DFT results

- Ga1 P1, H in an interstitial position complexed with a Te atom occupying a P lattice site, ground-state structure at each charge state q: DFT-r2SCAN (remark: not checked against measurements) one third of the trace of the isotropic elastic dipole tensor, Tr(P)/3, in the 0 charge state (positive if the defect expands the lattice) 10.0 eV
- diamond-cubic Ge (space group Fd-3m), Cd on Ge's site, in its lowest form at each charge: DFT-HSE06 diagonal component of the isotropic elastic dipole tensor, P11 = P22 = P33 (charge state -2, EF at VBM, positive for lattice expansion) 5.9 eV
- Mg1 O1, vanadium atom occupying a Mg lattice site, ground-state structure at each charge state q: DD-r2SCAN (remark: the supercell may bias an open shell's anisotropy; not checked against measurements) diagonal component of the isotropic elastic dipole tensor, P11 = P22 = P33 (charge state +1, EF at VBM, positive for lattice expansion) 0.7 eV
- In1 P1, W atom occupying an In lattice site, ground-state structure at each charge state q: DFT-HSE06 diagonal component of the isotropic elastic dipole tensor, P11 = P22 = P33 (charge state +1, EF at VBM, positive for lattice expansion) -3.2 eV
- zinc blende BAs, Bi atom occupying a B lattice site, ground-state structure at each charge state q: DFT-HSE06 (remark: not checked against measurements) diagonal component of the isotropic elastic dipole tensor, P11 = P22 = P33 (charge state +2, EF at VBM, positive for lattice expansion) 25.8 eV
- CaF2 (space group Fm-3m), O on F's site next to Y on Ca's site, in its lowest form at each charge: DFT-HSE06 (remark: not checked against measurements) one third of the trace of the isotropic elastic dipole tensor, Tr(P)/3, in the 0 charge state (positive if the defect expands the lattice) 0.0 eV
- Ag, substitutional Be atom: DFT-r2SCAN (remark: the same calculation in PBEsol missed its lab check) triply degenerate eigenvalue of the elastic dipole tensor (> 0 for dilatation of the crystal) -4.6 eV